Computed values

Task: estimate the PET-OMat-S (machine-learned potential) result for Sr2CaSnTe4 (space group P2/m).
Answer: atomic volume 35.6 Å^3/atom

Task: estimate the MACE-MPA-0 (machine-learned potential) result for AgReO4 (space group I-4).
Answer: bulk modulus B0 12 GPa
Experiment gives AgReO4 (I41/a) a bulk modulus of 31 GPa.